compound; symmetry; case; method; remark; result
clean (111) surface of rhodium; -; "band of the C-H stretch of CH2 bonded to C and two Rh (the lower in wavenumber of 2 such; one mode per cell) at the reacting site before the step Et* + H* → C2H6 (earlier: C2H6 dissociates at a bond to H), 1.0 nm² cell"; r2SCAN+rVV10; such values missed their lab check in r2SCAN+rVV10; "harmonic frequency ω 2288 cm-1; band position with Morse anharmonic correction 2151 cm-1; harmonic frequency of the deuterated isotopologue (D replacing H) 1675 cm-1"
(101)-oriented alpha-cristobalite SiO2 with 4.9 Q3 Si-OH surface sites per nm²; -; "gain peak (mostly the O-H stretch of OH bonded to Si; the lower in wavenumber of 2 such) in the infrared difference spectrum (after less before, reacting groups only, field normal to the surface, 20 cm-1 line width) of the step Zn-O-H* + HfCl4 → Zn-O-HfCl3* + HCl (earlier: ZnMe2 binds at O-H and loses Me as CH4, then H2O replaces the grafted group's Me with OH, releasing CH4), 1.6 nm² cell"; r2SCAN+rVV10; "such values missed their lab check in r2SCAN+rVV10; the product may have lower forms"; harmonic frequency ω 3764 cm-1
wurtzite zinc oxide; -; V_Zn-S_O, charge 0, Cs symmetry, local vibrational mode: the 2nd highest of 4 found about its light atoms, mostly of atoms other than the defect's S, in a phonon gap; PBEsol at r2SCAN's lattice; its lab check passed, but had no case like this; harmonic frequency ω 362 cm-1
clean (110) surface of molybdenum; -; band of the symmetric Mo-F stretch of F bonded to three Mo (one mode per cell) at the reacting site before the step F* + BF2* → BF3 (earlier: BF3 dissociates at its bond to F), 1.1 nm² cell; rev-vdW-DF2; such values missed their lab check in r2SCAN+rVV10; harmonic frequency ω 397 cm-1
Si(001)-(2×1) surface terminated with hydrogen except at the reaction site; -; band of the antisymmetric deformation of CH3 bonded to Si (2 modes per cell) at the reacting site after the step SiH3CH3(g) → SiH3* + CH3* (at the two atoms of one dimer (bare Si and bare Ge)), 2.4 nm² cell; r2SCAN+rVV10; the product may have lower forms; "ω_harm (intensity-weighted mean) 1435 cm-1; harmonic frequency of the deuterated isotopologue (D replacing H) 1037 cm-1"
bare Ru(0001); -; band of the symmetric Ru-C stretch of CH3 bonded to three Ru (one mode per cell) at the reacting site after the step InMe3 → InMe2* + Me*, 1.0 nm² cell; r2SCAN+rVV10; "such values missed their lab check in r2SCAN+rVV10; the product may have lower forms"; "harmonic frequency ω 389 cm-1; harmonic frequency of the deuterated isotopologue (D replacing H) 362 cm-1"
hexagonal La2O3; P-3m1; Al on La's site next to F on O's site, charge +1, at a 6-fold site of O, Cs symmetry, local vibrational mode: the 3rd highest of 4, mostly of atoms other than the defect's Al and F; r2SCAN; its lab check passed, but had no case like this; "harmonic frequency ω 657 cm-1; harmonic wavenumber for a supercell of 70 lattice sites with single-k-point sampling 663 cm-1; harmonic LVM frequency with one ¹⁶O located 1.81 Å from the defect Al replaced by ¹⁸O 644 cm-1"
zinc telluride; F-43m; P_Te-Al_Zn, charge 0, C3v symmetry, local vibrational mode: the 2nd highest of 6 found about its light atoms, 2-fold degenerate; RPBE at r2SCAN's lattice; "the defect has a further local mode, which wasn't calculated; further local modes may be missing"; harmonic wavenumber for a supercell of 64 lattice sites with single-k-point sampling 326 cm-1
hydroxylated m-HfO2(-111) surface (OH coverage: 2.3 nm⁻² terminal, 2.3 nm⁻² bridging); -; "band of the Ti-Cl stretch of Cl bonded to Ti (mixed with the antisymmetric Hf-O stretch of O bonded to three Hf and Ti; antisymmetric Hf-O stretch of OH bonded to two Hf; one mode per cell) at the reacting site after the step O-H* + TiCl4 → O-TiCl3* + HCl, 1.3 nm² cell"; rev-vdW-DF2; "such values missed their lab check in r2SCAN+rVV10; the product may have lower forms; less sure, as it couples to atoms that were held"; harmonic frequency ω 425 cm-1
clean (111) surface of iridium; -; "band of the bend of CH bonded to two C and Ru (mixed with the C-C stretch of CH bonded to two C and Ru; the highest in wavenumber of 5 such; one mode per cell) at the reacting site after the step Ru(EtCp)2 → C14H17Ru* + H* (Ru(EtCp)2 dissociates at a C-H bond of an ethyl's CH3), 1.0 nm² cell"; r2SCAN+rVV10; "such values missed their lab check in r2SCAN+rVV10; the product may have lower forms"; "harmonic frequency ω 1420 cm-1; harmonic frequency of the deuterated isotopologue (D replacing H) 1318 cm-1"
diamond-cubic Ge; Fd-3m; Si on Ge's site next to interstitial F, at the measured lattice, charge +1, C1 symmetry, local vibrational mode: the 2nd highest of 4, an asymmetric Ge-Si-Ge stretch; r2SCAN; -; "harmonic frequency ω 414 cm-1; harmonic wavenumber for a supercell of 64 lattice sites with single-k-point sampling 417 cm-1; harmonic frequency with the defect's ²⁸Si replaced by ³⁰Si 403 cm-1"
β-Si3N4(0001) with 6.0 NH2 and 6.0 NH per nm²; -; band of the N-H stretch of hydrogen-bonded NH bonded to two Si (one mode per cell) at the reacting site after the step N-HfCl(NH2)2* + NH3 → N-Hf(NH2)3* + HCl (earlier: HfCl4 binds at N-H and loses Cl as HCl, then NH3 replaces the grafted group's Cl with NH2, releasing HCl (twice)), 1.5 nm² cell; r2SCAN+rVV10; "such values missed their lab check in r2SCAN+rVV10; the product may have lower forms"; "harmonic frequency ω 3406 cm-1; harmonic frequency of the deuterated isotopologue (D replacing H) 2490 cm-1"